First-principles data

When the etch step (*Si)SiBr3 → *SiBr + SiBr2(g) (SiBr2 leaving; once the site has reacted with 2 HBr) on Si(100)-(2×1) passivated with one Br per dimer atom (two per dimer) (surface area of 1.18 nm² per cell) is calculated with transition-state theory on r2SCAN+rVV10 (remark: this method missed its lab check on barriers; includes the strain of a crowded layer), the base-10 logarithm of the rate constant over the barrier, in s⁻¹, at 25 °C is -7.3, the base-10 logarithm of the rate constant over the barrier, in s⁻¹, at 250 °C is 1.6 and the base-10 logarithm of the rate constant over the barrier, in s⁻¹, at 600 °C is 6.4. When the reaction PHC(CH3)3* → PH2* + CH2C(CH3)2(g) (β-hydride elimination; the group's β H atom goes to the P atom that bore the alkyl) at the two atoms of one dimer (Ge-PHC(CH3)3 and Ge-H) on otherwise H-covered Si(001)-2×1, with its top layer of Ge (2.36 nm² cell) is calculated with transition-state theory on HSE06-D3(BJ)//r2SCAN+rVV10 (remark: not checked against measurements; a lower path may exist), the log k (base 10, s⁻¹), 400 °C is -5.7, the log k (base 10, s⁻¹), 600 °C is -1.1, the log k (base 10, s⁻¹), 800 °C is 1.8 and the log k (base 10, s⁻¹), 1000 °C is 3.8. When the ligand transfer F* + SiHCl(CH3)2 → H* + SiFCl(CH3)2, which hands H to a top Al atom (originally bonded to 3 O and 3 F) on F-terminated α-Al2O3(0001) (15.3 F/nm²) (surface area of 1.37 nm² per cell) is calculated with transition-state theory on ωB97M-V//r2SCAN+rVV10 (remark: r2SCAN+rVV10 missed its lab check on barriers), the log10 of the first-order rate constant in s⁻¹ for reaction of the adsorbed reactant at 150 °C is -22.2, the log10 of the first-order rate constant in s⁻¹ for reaction of the adsorbed reactant at 250 °C is -15.6 and the log10 of the first-order rate constant in s⁻¹ for reaction of the adsorbed reactant at 350 °C is -11.0. When the etch step (*O)3Si(NH2) + HF(g) + NH3(g) → (*O)2SiF(NH2) + *OH + NH3(g) (HF breaking the Si-O back bond, with NH3 as the proton's relay) on α-cristobalite SiO2(101) with 4.9 NH2 per nm² (simulation cell of 1.63 nm²) is calculated with transition-state theory on rev-vdW-DF2//r2SCAN+rVV10 (remark: r2SCAN+rVV10 missed its lab check on barriers; the products lie above the transition state; the surface is metastable, as it has a lower form), the base-10 logarithm of the first-order rate constant in s⁻¹ for reaction of the adsorbed reactant at 25 °C is -6.0, the base-10 logarithm of the first-order rate constant in s⁻¹ for reaction of the adsorbed reactant at 250 °C is 1.5 and the base-10 logarithm of the first-order rate constant in s⁻¹ for reaction of the adsorbed reactant at 600 °C is 5.5.